First-principles data

* ordered Cd0.25Hg0.75S in P-43m, #215, on the lattice of MgHg3S4: BLYP polycrystalline longitudinal sound velocity 3.329 km/s, S-wave velocity of the polycrystalline material 1.523 km/s, Debye temperature from elastic wave velocities 169.4 K
* Ag7Cu2Sn3 in P3m1: PBEsol DOS within ~0.4 eV of EF 0.322 states/eV per atom